formula & symmetry & functional & remark & result \\
\hline
F6Hg2MoTl & Immm, #71 & DFT-HSE06 & - & computed Eg^dir 1.74 eV \\
C5H4N2O5Pb & P2_1/c, #14 & DFT-HSE06 & - & computed Eg^dir 4.56 eV; computed fundamental gap including spin–orbit effects 4.52 eV; computed min. direct gap (incl. SOC) 4.52 eV \\
PtF5 (platinum(V) fluoride) & C2/c, #15 & DFT-HSE06 & - & computed Eg^dir 2.00 eV \\
As6FePt & C2/m, #12 & DFT-HSE06 & - & computed Eg^dir 0.35 eV; computed fundamental gap including spin–orbit effects 0.32 eV; computed min. direct gap (incl. SOC) 0.40 eV \\
spinel MnO4Rh2 & - & GW (G0W0@r2SCAN) & - & computed Eg^dir 2.24 eV; computed fundamental gap including spin–orbit effects 2.22 eV; renormalisation factor Z at the valence-band maximum 0.71; quasi-particle pole strength at the conduction band bottom 0.75 \\
K2PaSc2Se6 & C2/m, #12 & DFT-HSE06 & - & computed Eg^dir 1.84 eV \\
CoSe3TlZr & P2_1/m, #11 & DFT-HSE06 & - & computed Eg^dir 1.16 eV; computed fundamental gap including spin–orbit effects 1.02 eV \\
HgUCl4 & C2/c & DFT-HSE06 & - & computed Eg^dir 1.58 eV \\
CaF6Pu & Fm-3m, #225 & DFT-r2SCAN & - & computed Eg^dir 1.18 eV; computed fundamental gap including spin–orbit effects 1.33 eV \\
beta-Mo2O8RbSm & - & DFT-HSE06 & 4f levels left out & computed Eg^dir 5.11 eV \\
AuPO4 & I-4 & DFT-HSE06 & - & computed Eg^dir 3.67 eV; computed fundamental gap including spin–orbit effects 3.36 eV; computed min. direct gap (incl. SOC) 3.55 eV \\
KO5PbV & C2/c, #15 & DFT-HSE06 & - & computed Eg^dir 2.80 eV; computed fundamental gap including spin–orbit effects 2.69 eV; computed min. direct gap (incl. SOC) 2.80 eV \\